Ni₄Au (space group C2/m), at the lattice parameters of Pt₄Au
functional: PBEsol
total magnetic moment per atom: 0.57 Bohr magnetons per atom

Zr₄CoPd (space group P4/mmm)
functional: r2SCAN+rVV10
total magnetic moment per atom: 0.20 Bohr magnetons per atom

W₂Co₆AlCu₃ (space group I4mm)
functional: PBEsol
total magnetic moment per atom: 0.26 Bohr magnetons per atom

CaMnSi2O6 (space group R-3), -1% uniaxial strain along [11-20]
functional: PBEsol
total magnetic moment per atom: 0.50 Bohr magnetons per atom